1. amorphous In-Ga-Zn oxide (In:Ga:Zn = 5:1:6), H atom (neighbours Zn at 1.60 Å (which has 3 O), Zn at 1.71 Å (4 O); nearest O at 2.40 and 2.81 Å) at interstitial H (charge -1; as H on metal; nearest metals Zn at 1.6 Å, Zn at 1.7 Å, In at 2.7 Å, In at 3.4 Å and Ga at 3.6 Å): HSE06 on r2SCAN geometries (remark: such values missed their lab check, which had only other elements; a learned potential made the glass; usually not the lowest form at this charge; includes a lasting rearrangement of the glass) ²H QCC (C_Q) 0.051 MHz, asymmetry η$_Q$ of the quadrupole coupling tensor 0.89
2. amorphous In-Ga-Zn oxide (In:Ga:Zn = 1:1:4), H atom (neighbours Ga at 1.59 Å (which has 3 O), In at 2.21 Å (5 O); nearest O at 2.54 and 2.57 Å) at interstitial H (charge -1; as H on metal; nearest metals Ga at 1.6 Å, In at 2.2 Å, Zn at 2.5 Å, In at 3.4 Å and Ga at 3.5 Å): LAK on r2SCAN geometries (remark: such values missed their lab check, which had only other elements; a learned potential made the glass; usually not the lowest form at this charge; includes a lasting rearrangement of the glass) ²H QCC (C_Q) 0.081 MHz, asymmetry η$_Q$ of the quadrupole coupling tensor 0.07